DFT results

At the PBEsol level, AuAg (space group R-3m) shows a crystallographic density D_x of 15.08 g/cm³, an avg. NN distance r_NN of 2.867 angstrom, an a of 2.867 angstrom, a lattice parameter c of 14.15 angstrom and a smallest separation between any gold atom and another atom of 2.867 angstrom.
According to rev-vdW-DF2, ReMo3S2Se4Te2 (space group P3m1) has a crystallographic density D_x of 7.452 g/cm³, an avg. NN distance r_NN of 2.559 angstrom, an a of 3.290 angstrom, a lattice parameter c of 26.36 angstrom and an average distance from the Re site to its 6 nearest neighbors of 2.722 angstrom.
According to r²SCAN, ordered Cd0.25Hg0.5Zn0.25O (space group Cmmm) has a crystallographic density D_x of 10.03 g/cm³, an avg. NN distance r_NN of 2.195 angstrom, an a of 6.715 angstrom, a cell parameter along the b axis of 9.389 angstrom, a lattice parameter c of 3.378 angstrom and an average distance from the Hg site to its 6 nearest neighbors of 2.391 angstrom.
At the PBEsol level, TiV2CN2 (space group I4/mmm) shows a crystallographic density D_x of 5.918 g/cm³, an avg. NN distance r_NN of 2.039 angstrom, an a of 2.939 angstrom, a lattice parameter c of 12.33 angstrom and an average distance from the Ti site to its 6 nearest neighbors of 2.081 angstrom.
At the r²SCAN level, Ti2Co8Zn3InGa2 (space group I4/mmm) shows a crystallographic density D_x of 8.725 g/cm³, an avg. NN distance r_NN of 2.475 angstrom, an a of 5.754 angstrom, a lattice parameter c of 11.70 angstrom and an average distance from the Co site to its 14 nearest neighbors of 2.672 angstrom.
At the r2SCAN+D3(BJ) level, ZrNb2WSe8 (space group Pmm2) shows a crystallographic density D_x of 6.716 g/cm³, an avg. NN distance r_NN of 2.583 angstrom, an a of 3.472 angstrom, a cell parameter along the b axis of 12.93 angstrom, a lattice parameter c of 6.020 angstrom and an average distance from the Zr site to its 6 nearest neighbors of 2.663 angstrom.
At the PBEsol level, CoAl2 (space group Fm-3m) shows a crystallographic density D_x of 4.231 g/cm³, an avg. NN distance r_NN of 2.432 angstrom, an a of 5.617 angstrom and an average distance from the Co site to its 8 nearest neighbors of 2.432 angstrom.
At the HSE06 level, BaAg2SnSe4 (space group I-42m) shows a crystallographic density D_x of 5.727 g/cm³, an avg. NN distance r_NN of 2.685 angstrom, an a of 7.292 angstrom, a lattice parameter c of 8.589 angstrom and an average distance from the Sn site to its 4 nearest neighbors of 2.526 angstrom. Experimentally, BaAg2SnSe4 (orthorhombic, I222) has a density of 5.941 g/cm³ (X-ray density).
According to r²SCAN, SrBi2Se6 (space group P-31m) has a crystallographic density D_x of 5.688 g/cm³, an avg. NN distance r_NN of 2.735 angstrom, an a of 7.486 angstrom, a lattice parameter c of 5.892 angstrom and an average distance from the Se site to its 2 nearest neighbors of 2.767 angstrom.
According to r²SCAN, Ni2Ru3 (space group Immm) has a crystallographic density D_x of 11.24 g/cm³, an avg. NN distance r_NN of 2.508 angstrom, an a of 2.629 angstrom, a cell parameter along the b axis of 3.689 angstrom, a lattice parameter c of 12.82 angstrom and an average distance from the Ru site to its 12 nearest neighbors of 2.612 angstrom.
At the r²SCAN level, Ni2BiCuIn8 (space group P422) shows a crystallographic density D_x of 8.396 g/cm³, an avg. NN distance r_NN of 2.697 angstrom, an a of 6.817 angstrom, a lattice parameter c of 5.568 angstrom and an average distance from the Bi site to its 10 nearest neighbors of 3.126 angstrom.
At the r²SCAN level, TiNb5NiPt (space group Pmm2) shows a crystallographic density D_x of 9.599 g/cm³, an avg. NN distance r_NN of 2.599 angstrom, an a of 5.094 angstrom, a cell parameter along the b axis of 5.114 angstrom, a lattice parameter c of 5.087 angstrom and an average distance from the Nb site to its 14 nearest neighbors of 2.964 angstrom.
According to PBEsol, ScCoC2 (space group Amm2) has a crystallographic density D_x of 5.193 g/cm³, an avg. NN distance r_NN of 1.771 angstrom, an a of 3.205 angstrom, a cell parameter along the b axis of 4.429 angstrom, a lattice parameter c of 5.763 angstrom and an average distance from the Co site to its 4 nearest neighbors of 1.902 angstrom.
According to PBEsol, FeCoZn (space group P3m1) has a crystallographic density D_x of 8.817 g/cm³, an avg. NN distance r_NN of 2.427 angstrom, an a of 3.987 angstrom, a lattice parameter c of 4.930 angstrom and an average distance from the Zn site to its 14 nearest neighbors of 2.615 angstrom.
According to r²SCAN, Ca5Au4Cd (space group P4/mmm) has a crystallographic density D_x of 7.511 g/cm³, an avg. NN distance r_NN of 3.136 angstrom, an a of 3.654 angstrom, a lattice parameter c of 18.23 angstrom and an average distance from the Cd site to its 14 nearest neighbors of 3.462 angstrom.
At the HSE06 level, InNbO4 (space group P21212) shows a crystallographic density D_x of 6.224 g/cm³ and an avg. NN distance r_NN of 1.991 angstrom.
At the HSE06 level, GaTaO4 (space group Immm) shows a crystallographic density D_x of 8.001 g/cm³, an avg. NN distance r_NN of 1.948 angstrom, an a of 6.551 angstrom, a cell parameter along the b axis of 6.576 angstrom and a lattice parameter c of 12.13 angstrom.
At the PBEsol level, Sc3Ir4Zn (space group R-3m) shows a crystallographic density D_x of 13.01 g/cm³, an avg. NN distance r_NN of 2.670 angstrom, an a of 4.443 angstrom and a mean first-shell distance at the Ir site of 2.834 angstrom.
At the r2SCAN+rVV10 level, YCuSTe (space group R-3m) shows a crystallographic density D_x of 5.338 g/cm³, an avg. NN distance r_NN of 2.590 angstrom, an a of 4.389 angstrom, a lattice parameter c of 34.92 angstrom and an average distance from the Cu site to its 4 nearest neighbors of 2.578 angstrom.
According to PBEsol, Au2InSn (space group Pmmn) (started as P21/m) has a crystallographic density D_x of 11.80 g/cm³, an avg. NN distance r_NN of 2.805 angstrom, an a of 4.244 angstrom, a cell parameter along the b axis of 5.596 angstrom, a lattice parameter c of 7.432 angstrom and a smallest separation between any gold atom and another atom of 2.783 angstrom.
According to r2SCAN+D3(BJ), CCl3F (space group Pnma) has a crystallographic density D_x of 2.030 g/cm³, an avg. NN distance r_NN of 1.597 angstrom, an a of 8.330 angstrom, a cell parameter along the b axis of 9.100 angstrom, a lattice parameter c of 5.930 angstrom and a mean first-shell distance at the Cl site of 1.767 angstrom.
At the r2SCAN+D3(BJ) level, Hf2ZrSnS8 (space group P1) (Cm order) shows a crystallographic density D_x of 5.031 g/cm³ and an avg. NN distance r_NN of 2.535 angstrom.
At the PBEsol level, AgCuHgGeTe4 (space group C2) (ordered variant in C2) shows a crystallographic density D_x of 6.626 g/cm³, an avg. NN distance r_NN of 2.621 angstrom, an a of 8.771 angstrom, a cell parameter along the b axis of 12.30 angstrom, a lattice parameter c of 13.97 angstrom and a β (conventional cell) of 107.8 deg.
At the PBEsol level, Bi6In2N (space group Fm-3m) shows a crystallographic density D_x of 10.47 g/cm³, an avg. NN distance r_NN of 2.715 angstrom, an a of 9.831 angstrom and a mean first-shell distance at the Bi site of 2.498 angstrom.